Within rSCAN, Al2Ni [I4/mcm] (remark: doubtful: it includes the strain energy of another functional's geometry) is found to have a formation energy of -0.48 eV/atom. RuPtAl [Cmcm] was studied in GGA-PBEsol, where its formation energy equals -0.45 eV/atom. Cs3Bi [P63/mmc] was studied in GGA-PBEsol, where its formation energy equals -0.38 eV/atom. MgZnGaAl2 [I4mm] was studied in GGA-PBEsol, where its formation energy equals -0.05 eV/atom. TiCo2B4 [Immm] was studied in RPA@r²SCAN, where its formation energy equals -0.55 eV/atom. Within PET-OMAD-S (machine-learned potential), Hg2SeTe [P3m1] is found to have a formation energy of -0.15 eV/atom. Nb3PtS8 [P-3m1] was studied in vdW-DF2, where its formation energy equals -0.97 eV/atom. Within LAK, Hf2Mn2Zn [Immm] (remark: doubtful: it includes the strain energy of another functional's geometry) is found to have a formation energy of 0.37 eV/atom.